| Crystal | Symmetry | Theory | Worst-axis ρ0λ [×10⁻¹⁶ Ω m²] |
|---|---|---|---|
| Pd5Cu2Si | Pbam | r2SCAN meta-GGA | 19.4 |
| MgPdAl | Pnma | r2SCAN meta-GGA | 17.9 |
| Ca3Y4S8 | C2/m | r2SCAN meta-GGA | 32.2 |
| CsAu5Ga9 | P63/mmc | r2SCAN meta-GGA | 23.6 |